Calculated properties

β-phase ZrF₄(100), reaction Zr* + 4 F* + PEt3(g) → Zr vacancy + ZrF4(PEt3)(g) at a top Zr atom (originally bonded to 6 F), 1.54 nm² cell / ωB97M-V//r²SCAN+rVV10 (remark: not checked against measurements) / net reaction energy per atom removed: 2.55 eV
solid Fe [Im-3m], etch reaction Fe(s) + 2 HCl(g) + pyridine(g) → FeCl2(py)(g) + H2(g) (py = pyridine) / RPBE//r²SCAN+rVV10 (remark: only r2SCAN+rVV10 has a lab check's verdict) / net reaction energy per atom removed: -0.53 eV
surface-fluorinated monoclinic HfO₂(1̄11) (F coverage: 18.3 atoms/nm²), reaction Hf* + 4 F* + 3 Ga(NMe2)3(g) → Hf vacancy + HfF(NMe2)3(g) + 3 GaF(NMe2)2(g) at a top Hf atom (originally bonded to 6 F; already out on the surface, 6.3 Å from its lattice site), in a rebuilt form of the surface, 1.31 nm² cell / rev-vdW-DF2//r²SCAN+rVV10 (remark: r2SCAN+rVV10 missed its lab check on which materials etch; the last uptake includes an O atom's return to its site; the surface has many rebuilt forms, and lower ones may exist; the surface is metastable, as it has a lower form) / net reaction energy per atom removed: 3.24 eV
MgF₂(s) [P42/mnm], etch reaction MgF2(s) + 2 CF3COOH(g) → Mg(CF3COO)2(g) + 2 HF(g) / ωB97M-V//r²SCAN+rVV10 (remark: only r2SCAN+rVV10 has a lab check's verdict) / net reaction energy per atom removed: 3.29 eV
ScF₃(100) slab at its fivefold-coordinated site, reaction Sc* + 3 F* + NH3(g) → Sc vacancy + ScF2(NH2)(g) + HF(g) at a top Sc atom (originally bonded to 5 F), 1.62 nm² cell / ωB97M-V//r²SCAN+rVV10 (remark: r2SCAN+rVV10 missed its lab check on which materials etch; includes a rearrangement of the surface; the vacancy's form may be peculiar to r2SCAN+rVV10) / net reaction energy per atom removed: 6.70 eV
fluorinated anatase TiO₂(101) surface bearing 10.3 F per nm², reaction Ti* + 4 F* + H2(g) → Ti vacancy + TiHF3(g) + HF(g) at a top Ti atom (originally bonded to 4 O and 2 F), 1.16 nm² cell / RPBE//r²SCAN+rVV10 (remark: r2SCAN+rVV10 missed its lab check on which materials etch) / net reaction energy per atom removed: 3.09 eV
α-AlF₃(011̄2) with a single AlF₃ ad-unit, reaction Al* + 3 F* + 2 PEt3(g) → AlF3(PEt3)2(g) at the added Al atom (originally bonded to 5 F), 1.92 nm² cell / r²SCAN+rVV10 (remark: not checked against measurements) / net reaction energy per atom removed: 1.04 eV
solid Ni [Fm-3m], etch reaction Ni(s) + 2 HCOOH(g) → Ni(HCOO)2(g) + H2(g) / r²SCAN+rVV10 (remark: another spin state is close in energy) / net reaction energy per atom removed: 1.43 eV
HfF₄ (100) with one HfF₄ unit added, reaction Hf* + 4 F* + 4 SiH4(g) → HfH4(g) + 4 SiH3F(g) at the added Hf atom (originally bonded to 6 F), 1.52 nm² cell / r²SCAN+rVV10 (remark: this method missed its lab check on which materials etch) / net reaction energy per atom removed: 7.12 eV
CuBr (110), reaction Cu* + Br* + pyridine(g) → Cu vacancy + CuBr(py)(g) (py = pyridine) at a top Cu atom (originally bonded to 3 Br), 1.78 nm² cell / HSE06-D3(BJ)//r²SCAN+rVV10 (remark: not checked against measurements; the whole slab distorted, so it may not be the real surface) / net reaction energy per atom removed: 1.23 eV
bare (100) facet of MgO, reaction Mg* + 2 HCl(g) + THF(g) → Mg vacancy holding 2 H + MgCl2(THF)(g) at a top Mg atom (originally bonded to 5 O), 1.41 nm² cell / HSE06-D3(BJ)//r²SCAN+rVV10 (remark: not checked against measurements) / net reaction energy per atom removed: -0.03 eV
FeCl₂(s) [C2/m], etch reaction FeCl2(s) + 2 Hhfac(g) → Fe(hfac)2(g) + 2 HCl(g) / HSE06-D3(BJ)//r²SCAN+rVV10 (remark: only r2SCAN+rVV10 has a lab check's verdict) / net reaction energy per atom removed: 1.65 eV
GaF₃(011̄2) surface at a six-coordinate site, reaction Ga* + 3 F* + SiBr4(g) → Ga vacancy + GaF2Br(g) + SiFBr3(g) at a top Ga atom (originally bonded to 6 F), 2.01 nm² cell / HSE06-D3(BJ)//r²SCAN+rVV10 (remark: r2SCAN+rVV10 missed its lab check on which materials etch) / net reaction energy per atom removed: 3.07 eV
CuCl(s) [F-43m], etch reaction CuCl(s) + CO(g) → CuCl(CO)(g) / RPBE//r²SCAN+rVV10 (remark: only r2SCAN+rVV10 has a lab check's verdict) / net reaction energy per atom removed: -0.60 eV
LaCl₃ (101̄0), reaction La* + 3 Cl* + HNMe2(g) → La vacancy + LaCl2(NMe2)(g) + HCl(g) at a top La atom (originally bonded to 8 Cl), 1.96 nm² cell / ωB97M-V//r²SCAN+rVV10 (remark: r2SCAN+rVV10 missed its lab check on which materials etch) / net reaction energy per atom removed: 6.72 eV
bare hexagonal La2O3(0001), reaction La* + 3 HCl(g) + TMEDA(g) → La vacancy holding 3 H + LaCl3(TMEDA)(g) (TMEDA = tetramethylethylenediamine) at a top La atom (originally bonded to 6 O), 1.20 nm² cell / r²SCAN+rVV10 (remark: not checked against measurements) / net reaction energy per atom removed: -3.23 eV
chlorinated monoclinic HfO2(-111), with 9.2 Cl per nm², reaction Hf* + 4 Cl* + 3 Htfac(g) → Hf vacancy + HfCl(tfac)3(g) + 3 HCl(g) (tfac = trifluoroacetylacetonate) at a top Hf atom (originally bonded to 4 O and 3 Cl), 1.31 nm² cell / HSE06-D3(BJ)//r²SCAN+rVV10 (remark: r2SCAN+rVV10 missed its lab check on which materials etch; includes the strain of a crowded layer; may include a rearrangement of the surface) / net reaction energy per atom removed: 1.15 eV
SnF₄(s) [I4/mmm], etch reaction SnF4(s) + Htfac(g) → SnF3(tfac)(g) + HF(g) (tfac = trifluoroacetylacetonate) / RPBE//r²SCAN+rVV10 (remark: only r2SCAN+rVV10 has a lab check's verdict) / net reaction energy per atom removed: 0.33 eV
Co(0001) with an adatom, reaction Co* + 2 Hhfac(g) → Co(hfac)2(g) + H2(g) at the added Co atom (originally bonded to 3 Co), 1.31 nm² cell / r²SCAN+rVV10 (remark: not checked against measurements; another spin state is close in energy) / net reaction energy per atom removed: -0.79 eV
InF₃(s) [R-3c], etch reaction InF3(s) + PEt3(g) → InF3(PEt3)(g) / ωB97M-V//r²SCAN+rVV10 (remark: only r2SCAN+rVV10 has a lab check's verdict) / net reaction energy per atom removed: 1.68 eV
clean α-Al₂O₃(0001), reaction Al* + 3 HCl(g) + en(g) → Al vacancy holding 3 H + AlCl3(en)(g) (en = ethylenediamine) at a top Al atom (originally bonded to 3 O), 1.37 nm² cell / HSE06-D3(BJ)//r²SCAN+rVV10 (remark: not checked against measurements) / net reaction energy per atom removed: -3.25 eV
LaF₃(s) [P-3c1], etch reaction LaF3(s) + CF3COOH(g) → LaF2(CF3COO)(g) + HF(g) / rev-vdW-DF2//r²SCAN+rVV10 (remark: only r2SCAN+rVV10 has a lab check's verdict) / net reaction energy per atom removed: 3.72 eV
FeF3(01-12) at its fivefold site, reaction Fe* + 3 F* + HBr(g) → Fe vacancy + FeF2Br(g) + HF(g) at a top Fe atom (originally bonded to 5 F), 1.33 nm² cell / RPBE//r²SCAN+rVV10 (remark: r2SCAN+rVV10 missed its lab check on which materials etch) / net reaction energy per atom removed: 2.09 eV
δ-ZnCl2(100), reaction Zn* + 2 Cl* + HI(g) → Zn vacancy + ZnClI(g) + HCl(g) at a top Zn atom (originally bonded to 4 Cl), 1.82 nm² cell / r²SCAN+rVV10 (remark: this method missed its lab check on which materials etch) / net reaction energy per atom removed: 2.32 eV
MnCl₂ (101̄4), reaction Mn* + 2 Cl* + PF3(g) → Mn vacancy + MnCl2(PF3)(g) at a top Mn atom (originally bonded to 5 Cl), 1.58 nm² cell / rev-vdW-DF2//r²SCAN+rVV10 (remark: not checked against measurements) / net reaction energy per atom removed: 2.07 eV
CoF₂ (110), reaction Co* + 2 F* + Al(CH3)3(g) → Co vacancy + CoF(CH3)(g) + AlF(CH3)2(g) at a top Co atom (originally bonded to 5 F), 1.25 nm² cell / HSE06-D3(BJ)//r²SCAN+rVV10 (remark: r2SCAN+rVV10 missed its lab check on which materials etch) / net reaction energy per atom removed: 3.58 eV
LiF(s) [Fm-3m], etch reaction LiF(s) + 2 PEt3(g) → LiF(PEt3)2(g) / ωB97M-V//r²SCAN+rVV10 (remark: only r2SCAN+rVV10 has a lab check's verdict) / net reaction energy per atom removed: 1.52 eV
HfF4(-111), reaction Hf* + 4 F* + C2H6(g) → Hf vacancy + HfF3(C2H5)(g) + HF(g) at a top Hf atom (originally bonded to 6 F), 1.78 nm² cell / HSE06-D3(BJ)//r²SCAN+rVV10 (remark: r2SCAN+rVV10 missed its lab check on which materials etch) / net reaction energy per atom removed: 5.03 eV
bulk MgCl2 [R-3m], etch reaction MgCl2(s) + CNCH3(g) → MgCl2(CNCH3)(g) / RPBE//r²SCAN+rVV10 (remark: only r2SCAN+rVV10 has a lab check's verdict) / net reaction energy per atom removed: 0.63 eV
ZnF₂(s) [P42/mnm], etch reaction ZnF2(s) + 2 Hacnac(g) → Zn(acnac)2(g) + 2 HF(g) (acnac = 4-iminopent-2-en-2-olate) / r²SCAN+rVV10 / net reaction energy per atom removed: 1.88 eV
bulk CaO [Fm-3m], etch reaction CaO(s) + 2 HCl(g) + NH3(g) → CaCl2(NH3)(g) + H2O(g) / RPBE//r²SCAN+rVV10 (remark: only r2SCAN+rVV10 has a lab check's verdict) / net reaction energy per atom removed: -0.81 eV
fluorinated (110) surface of rutile SnO₂ bearing 9.3 F atoms per nm², reaction Sn* + 4 F* + 4 SiBr4(g) → Sn vacancy + SnBr4(g) + 4 SiFBr3(g) at a top Sn atom (originally bonded to 5 O and 1 F), 1.29 nm² cell / r²SCAN+rVV10 (remark: this method missed its lab check on which materials etch; sensitive to the slab's thickness) / net reaction energy per atom removed: 1.60 eV